Crystal & Space group & Theory & Remark & Bulk-to-shear modulus ratio & Longitudinal wave speed cL [km s⁻¹] & Transverse speed of sound [km s⁻¹] & Average sound speed v_avg [km s⁻¹] & θD [K] & Minimum lattice thermal conductivity κ_min [W m⁻¹ K⁻¹] \\
\hline
Cs2ThCl6 & P-3m1, #164 & r²SCAN+rVV10 & - & 1.92 & 2.72 & 1.51 & 1.68 & 157 & 0.31 \\
Mg3Hg2Se5 & I-4m2, #119 & r²SCAN+rVV10 & - & 3.43 & 3.67 & 1.68 & 1.90 & 188 & 0.43 \\
SrNi3As2 & C2/m, #12 & DFT-r2SCAN & metallic, and in good metals electrons carry most of the heat & 2.46 & 4.22 & 2.17 & 2.43 & 283 & 0.73 \\
Na3Eu(CO3)3 & Ama2, #40 & DFT-r2SCAN & - & 2.00 & 5.48 & 3.00 & 3.35 & 433 & 1.2 \\
RbOH & P21/m, #11 & DFT-r2SCAN & - & 2.18 & 3.14 & 1.67 & 1.87 & 217 & 0.55 \\
PtBr3 & R-3 & r²SCAN+rVV10 & - & 1.69 & 2.52 & 1.45 & 1.61 & 160 & 0.34 \\
MnCoSi2 & P21, #4 & DFT-r2SCAN & metallic, and in good metals electrons carry most of the heat & 1.82 & 7.51 & 4.23 & 4.71 & 628 & 1.8 \\
HfZrTiPd4As4 & Pm, #6 & DFT-r2SCAN & metallic, and in good metals electrons carry most of the heat & 2.43 & 4.86 & 2.50 & 2.80 & 321 & 0.81 \\
In7IrTaO8 & F-43m, #216 & DFT-r2SCAN & metallic, and in good metals electrons carry most of the heat & 2.41 & 4.74 & 2.45 & 2.74 & 322 & 0.83 \\
CaRhAu & Imma, #74 & DFT-r2SCAN & metallic, and in good metals electrons carry most of the heat & 2.52 & 4.25 & 2.16 & 2.43 & 270 & 0.67 \\
Y2Cu2O5 & C2/m, #12 & DFT-r2SCAN & - & 2.32 & 6.25 & 3.27 & 3.66 & 474 & 1.3 \\
LaCuW2O8 & P-1 & DFT-r2SCAN & - & 2.36 & 4.40 & 2.29 & 2.56 & 317 & 0.86 \\